First-principles data

1. FH11Sc4 [Cm], neutral Sc vacancy (next to 11 H), 32-atom cell: GGA-PBEsol density of states N(E) averaged over approximately E_F ± 0.4 eV 0.090 states/eV per atom
2. Fe2SeTe3 [Pm]: GGA-PBEsol density of states N(E) averaged over approximately E_F ± 0.4 eV 0.304 states/eV per atom
3. Ir3RhTa12 [Fm-3]: OFR2 density of states N(E) averaged over approximately E_F ± 0.4 eV 0.564 states/eV per atom
4. AlCoMoTi [F-43m]: DFT-LDA density of states N(E) averaged over approximately E_F ± 0.4 eV 1.425 states/eV per atom, spin polarisation of the electronic states near the Fermi level 1.88 %, maximum spin magnetic moment on a single atom 0.845 μB